Simulation summary

NbIr3/AlN(0001) metal-semiconductor junction; r2SCAN with HSE06 band edges (remark: this method failed its lab check); Φ_Bn: 3.40 eV; Φ_Bp: 2.21 eV
interfacial indium impurity on silicon lattice sites, TiSi(001) on Si(111), 1.95×10¹⁴ per cm²; r2SCAN (remark: a nearly equal site gives another shift; an idealized interface; this method failed its lab check); barrier height for electrons (Φ_B,n): 0.53 eV; Schottky barrier height for holes: 0.24 eV